DFT results

- amorphous InGaZnO4 (cooled at 3 K/ps), O atom (bonded to 3 In and 1 Zn; 3.96 Å from the defect) at interstitial H (charge -1; as a hydroxyl; nearest metals Ga at 2.4 Å, In at 2.5 Å, In at 2.8 Å, In at 3.2 Å and Zn at 3.3 Å): HSE06 on r2SCAN geometries (remark: such values missed their lab check; a learned potential made the glass; it may ionize in a larger cell; metals trap two of the electrons, and in HSE06 such forms are almost never as stable as charge +1; includes a lasting rearrangement of the glass) ¹⁷O NMR quadrupolar coupling parameter C_Q 5.03 MHz
- Ga2O3 with an amorphous structure, O atom (bonded to 3 Ga; 2.80 Å from the defect) at interstitial H (charge +1; as a hydroxyl; nearest metals Ga at 2.5 Å, Ga at 2.7 Å, Ga at 2.8 Å, Ga at 2.8 Å and Ga at 2.8 Å): LAK on r2SCAN geometries (remark: such values missed their lab check; a learned potential made the glass) ¹⁷O NMR quadrupolar coupling parameter C_Q 5.30 MHz
- amorphous In-Ga oxide (In:Ga = 1:5), O atom (bonded to 1 In and 2 Ga; 2.48 Å from the defect) at an O vacancy holding two H (charge 0; as two H on metals; the missing O was bonded to 3 Ga; nearest metals Ga at 2.0 Å, Ga at 2.0 Å, Ga at 2.5 Å, Ga at 3.2 Å and Ga at 3.6 Å): HSE06 on r2SCAN geometries (remark: such values missed their lab check; a learned potential made the glass) ¹⁷O NMR quadrupolar coupling parameter C_Q 4.21 MHz
- amorphous indium gallium zinc oxide with an atomic ratio of In:Ga:Zn = 10:1:1, O atom (bonded to 3 In; 3.80 Å from the defect) at an O vacancy holding two H (charge 0; as two H on metals; the missing O was bonded to 2 In, 1 Ga and 1 Zn; nearest metals Ga at 2.2 Å, Zn at 2.2 Å, In at 2.2 Å, In at 2.3 Å and In at 3.6 Å): LAK on r2SCAN geometries (remark: such values missed their lab check; a learned potential made the glass) ¹⁷O NMR quadrupolar coupling parameter C_Q 5.33 MHz